HSE06 hybrid DFT run on NiPd₃Se₄ (space group P4₂/m), chromium at the palladium position (site 1 of 2), 1 in every 12 substituted (remark: doubtful: it includes the strain energy of another functional's geometry) finished: ΔE_sub = -0.42 eV
vdW-DF-C09 run on WSi (space group P4/nmm), Ge substituting for Si, 1 in 16 (remark: doubtful: it includes the strain energy of another functional's geometry) finished: ΔE_sub = 0.84 eV
r2SCAN+rVV10+SOC run on AgS₂ (space group Cc), tellurium at the sulfur position (site 4 of 4), 1 in every 24 substituted (remark: doubtful: it includes the strain energy of another functional's geometry) finished: ΔE_sub = 0.52 eV
DFT (PBEsol) run on ZnSb₂ (space group P4₃2₁2), aluminum at the zinc position, 1 in every 8 substituted finished: ΔE_sub = 0.44 eV
MACE-MPA-0 (machine-learned potential) run on ordered PdSe₀.₅S₁.₅ (space group P2₁), arsenic at the selenium position, 1 in every 4 substituted (remark: doubtful: it includes the strain energy of another functional's geometry) finished: ΔE_sub = 0.29 eV
DFT-LDA run on tetragonal YC2 (space group I4/mmm), Nb substituting for Y, 1 in 8 (remark: doubtful: it includes the strain energy of another functional's geometry) finished: ΔE_sub = 2.34 eV
rev-vdW-DF2 run on Ni4AlGe (space group Pmc21), In substituting for Al, 1 in 4 (remark: doubtful: it includes the strain energy of another functional's geometry) finished: ΔE_sub = 1.63 eV
r2SCAN meta-GGA run on CoAu2Cu3Sn6 (space group P3m1), Zn substituting for Cu (next to 1 Co, 1 Cu and 6 Sn), 1 in 9 finished: ΔE_sub = -0.03 eV
LAK run on VTi₂Si₂ (space group P4/mbm), arsenic at the silicon position, 1 in every 12 substituted (remark: doubtful: it includes the strain energy of another functional's geometry) finished: ΔE_sub = -0.12 eV
HSE06 hybrid DFT run on Ga₄P₂AsSb (space group P222₁), tellurium at the arsenic position, 1 in every 4 substituted (remark: doubtful: it includes the strain energy of another functional's geometry) finished: ΔE_sub = 1.32 eV
DFT (PBEsol) run on Al₄Pd₂LaSi (space group P4/nmm), copper at the silicon position, 1 in every 4 substituted (remark: doubtful) finished: ΔE_sub = 1.26 eV
TM run on W₃Ta₂S₅Se₅ (space group Cm), phosphorus at the selenium position (site 1 of 5), 1 in every 15 substituted (remark: doubtful: it includes the strain energy of another functional's geometry) finished: ΔE_sub = 1.32 eV